Computed values

Co2(AsO4)(OH) (Pnnm)
functional: r2SCAN+U
mean Bader charge on cobalt atoms: 1.45 e
mean Bader charge on hydrogen atoms: 0.58 e
mean Bader charge on arsenic atoms: 2.83 e
mean Bader charge on oxygen atoms: -1.26 e

Ba-Ca-Zn-In compound BaCaZn2In2 (P-3m1)
functional: r2SCAN
hyperbolic bandwidth: 0.00 eV
interband ε2 averaged over 800–2500 nm: 23

W5Al (Cmmm)
functional: r2SCAN
average volume per atom: 15.7 Å3/atom

potassium barium neptunium oxide K3Ba2NpO6 (C2/m)
functional: r2SCAN
hole effective mass mh* at 2° to the [10−1] axis: 14 m0
hole effective mass mh* at 2° to the [101] axis: 28 m0